When the (11-20) surface of Cu2Al3 (P-3m1) is calculated with DFT-r2SCAN, the vacuum work function is 4.56 eV.
When an AcGe2(105) slab (I4_1/amd, tetragonal) is calculated with DFT-r2SCAN, the vacuum work function is 3.47 eV.
We ran DFT-r2SCAN on a Ta2CrRe(221) slab (Fm-3m, cubic) (spin-restricted) and found that its vacuum work function is 4.13 eV.
We ran DFT-r2SCAN on a Ta4NiAl(211) slab (P4/mcc, tetragonal) (spin-restricted) and found that its vacuum work function is 4.43 eV.
We ran r2SCAN+rVV10 on the (11-20) surface of Zr3N2 (R-3c) and found that its vacuum work function is 3.44 eV.
We ran DFT-r2SCAN on the (101) surface of CaNiGe (Pnma) (no spin) and found that its vacuum work function is 2.49 eV.
We ran DFT-r2SCAN on the (110) surface of CrGeO4 (I41md) and found that its vacuum work function is 7.04 eV.
When the (212) surface of La2InTe (P4/mmm) is calculated with DFT-r2SCAN, the vacuum work function is 3.16 eV.
When the (010) surface of W7Mo5 (Cmmm) is calculated with DFT-r2SCAN, the vacuum work function is 2.97 eV.
We ran DFT-r2SCAN on the (112) surface of DyFe2SiC (Cmcm) and found that its vacuum work function is 3.99 eV.
We ran DFT-r2SCAN on a Sc5Te2(151) slab (Cmcm, orthorhombic) and found that its vacuum work function is 3.27 eV.
When the (001) surface of Ti5VC4 (C2/m) is calculated with DFT-r2SCAN, the vacuum work function is 3.26 eV.